Computed values

| formula | symmetry | method | result |
|---|---|---|---|
| MoCoB | Pnma | DFT-r2SCAN | interband imaginary permittivity ε″ at 3 eV 23; interband imaginary permittivity ε″ at 5 eV 14 |
| ScPd₆Al₅ intermetallic | No. 65 | DFT-r2SCAN | interband imaginary permittivity ε″ at 0.5 eV 65; interband imaginary permittivity ε″ at 0.75 eV 41; interband imaginary permittivity ε″ at 1 eV 27; interband imaginary permittivity ε″ at 1.25 eV 15; interband imaginary permittivity ε″ at 1.5 eV 11; interband imaginary permittivity ε″ at 2 eV 11 |
| CsTl₆Bi₂ intermetallic | No. 123 | r²SCAN+rVV10 | interband imaginary permittivity ε″ at 3 eV 12; interband imaginary permittivity ε″ at 5 eV 4.3 |
| Pr2Zn3Ge6 | Cmcm | DFT-r2SCAN | interband imaginary permittivity ε″ at 0.5 eV 40; interband imaginary permittivity ε″ at 0.75 eV 23; interband imaginary permittivity ε″ at 1 eV 24; interband imaginary permittivity ε″ at 1.25 eV 26; interband imaginary permittivity ε″ at 1.5 eV 29; interband imaginary permittivity ε″ at 2 eV 25 |